[PET-OMAD-S (machine-learned potential)] reidite (ZrSiO4) in I41/a: C44 = 91.39 GPa, νH = 0.303, speed of sound (longitudinal, polycrystalline) = 8.530 km s⁻¹, aggregate shear-wave velocity VS = 4.536 km s⁻¹, elastic Debye temperature θD = 705.7 K [expt.: ZrSiO4 (zircon, I41/amd): Poisson's ratio = 0.25 (298 K); ZrSiO4 (zircon, metamict): longitudinal speed of sound = 8.308 km/s (single crystal, 298 K, metamict (radiation-damaged), Hill average from single-crystal elastic constants, ultrasonic pulse), transverse speed of sound = 4.479 km/s (single crystal, 298 K, metamict (radiation-damaged), Hill average from single-crystal elastic constants, ultrasonic pulse), Debye temperature = 607.5 K (single crystal, 298 K, from elastic constants, metamict (radiation-damaged), another sample, Hill average, ultrasonic pulse)]
[PBEsol] MgGeP2 (magnesium germanium phosphide) in #156: V/N = 22.4 Å^3/atom